According to ωB97X-D3(BJ), gaseous Nb(SiMe3)Cl4⁻ (doublet, anion of: tetrachloro(trimethylsilyl)niobium) has a minimum stockholder (Hirshfeld) spin population at an individual Cl atom of 0.00 and a maximum Hirshfeld N_α − N_β on one Cl atom of 0.07.